Calculated properties

the gas-phase protolysis Hf(N(CH3)2)3Cp + HCOOH → Hf(N(CH3)2)3(HCOO) + CpH was studied in transition-state theory with Eckart tunneling on PBE0-D3(BJ)//ωB97X-D3(BJ) (remark: the same calculation in ωB97M-V missed its lab check on rates; part of the path wasn't followed, so the barrier may be higher), where its log₁₀[k_∞(100 °C)/(cm³ molec⁻¹ s⁻¹)] equals -20.9, its log₁₀[k_∞(200 °C)/(cm³ molec⁻¹ s⁻¹)] equals -19.8, its log₁₀[k_∞(300 °C)/(cm³ molec⁻¹ s⁻¹)] equals -19.0 and its log₁₀[k_∞(400 °C)/(cm³ molec⁻¹ s⁻¹)] equals -18.4.